1. orthorhombic intermetallic Zr2TiCo3Cu6 (space group Cmmm, #65): HSE06 density of states within about 0.4 eV of the Fermi level 0.272 states/eV per atom
2. monoclinic CrTe2 (chromium telluride) (space group C2/m, #12), spins parallel: mBEEF density of states within about 0.4 eV of the Fermi level 0.474 states/eV per atom, spin polarisation near the Fermi level 28.96 %, largest spin moment on one atom 3.131 μB
3. orthorhombic intermetallic MgNi2 (space group Pnma, #62): PBEsol density of states within about 0.4 eV of the Fermi level 1.045 states/eV per atom, shear modulus (Hill average) 59.43 GPa, Young's modulus (Hill average) 154.5 GPa, Poisson's ratio (Hill average) 0.300, longitudinal speed of sound in a polycrystal 5.702 km/s, transverse speed of sound in a polycrystal 3.047 km/s
4. Cr6C5 (space group C2/m): r2SCAN density of states within about 0.4 eV of the Fermi level 0.949 states/eV per atom, shear modulus (Hill average) 135.5 GPa, Young's modulus (Hill average) 337.2 GPa, Poisson's ratio (Hill average) 0.244, longitudinal speed of sound in a polycrystal 8.085 km/s, transverse speed of sound in a polycrystal 4.703 km/s
5. rhombohedral MoTiSi6C8 (space group R3m, #160), at 15 GPa: PBEsol density of states within about 0.4 eV of the Fermi level 0.142 states/eV per atom
6. trigonal Sn3VS4Te4 (space group P3m1, #156): LDA density of states within about 0.4 eV of the Fermi level 0.469 states/eV per atom, spin polarisation near the Fermi level 28.59 %, largest spin moment on one atom 1.425 μB
7. triclinic intermetallic Ti8FeCo3In4 (space group P1, #1), at 4 GPa: HSE06 density of states within about 0.4 eV of the Fermi level 0.465 states/eV per atom
8. trigonal HfZrC2 (hafnium zirconium carbide) (space group P3m1, #156): SOGGA density of states within about 0.4 eV of the Fermi level 0.169 states/eV per atom, energy relative to the P63/mmc order 8.218 meV/atom
9. Cu4AlInS6 (space group Cm), +2% uniaxial strain along [001], other dimensions held: r2SCAN density of states within about 0.4 eV of the Fermi level 0.540 states/eV per atom, energy relative to the unstrained cell 3.018 meV/atom, uniaxial stress, positive in tension 2.464 GPa
10. Zr7C3N4 (space group R-3m), -1.5% uniaxial strain along [11-20], other dimensions held: PBEsol density of states within about 0.4 eV of the Fermi level 0.264 states/eV per atom, energy relative to the unstrained cell 4.458 meV/atom, uniaxial stress, positive in tension -7.617 GPa
11. Au8InSn2 (space group C2/m), -2.25% biaxial strain in the (001) plane, other dimensions held: PBEsol density of states within about 0.4 eV of the Fermi level 0.319 states/eV per atom, energy relative to the unstrained cell 16.63 meV/atom, mean in-plane stress, positive in tension -6.801 GPa
12. FeIr2Zn (space group P4/mmm), +1% biaxial strain in the (001) plane: WC density of states within about 0.4 eV of the Fermi level 0.845 states/eV per atom, largest spin moment on one atom 2.429 μB
13. tetragonal intermetallic Hf9Pd11 (space group I4/m, #87), on the lattice of Hf9Ni11: r2SCAN density of states within about 0.4 eV of the Fermi level 0.631 states/eV per atom
14. Mg3Pb3Cu4In4 (space group C2/m), C2/m order with 75% unlike pairs: optPBE-vdW density of states within about 0.4 eV of the Fermi level 0.361 states/eV per atom
15. monoclinic TcPdO4 (technetium palladium oxide) (space group P2_1/c, #14), +1.5% biaxial strain in the (001) plane: TASK density of states within about 0.4 eV of the Fermi level 0.496 states/eV per atom
16. cubic NbB12 (niobium boride) (space group Fm-3m, #225): PBEsol density of states within about 0.4 eV of the Fermi level 0.143 states/eV per atom, shear modulus (Hill average) 176.4 GPa, Young's modulus (Hill average) 426.8 GPa, elastic constant C11 389.3 GPa, elastic constant C12 172.7 GPa, elastic constant C44 244.7 GPa